DFT results

Crystal & Symmetry & Method & CBM effective mass [m_0] \\
\hline
monoclinic C2H6N3O4PS & Cc, no. 9 & r2SCAN+rVV10 & 4.60 \\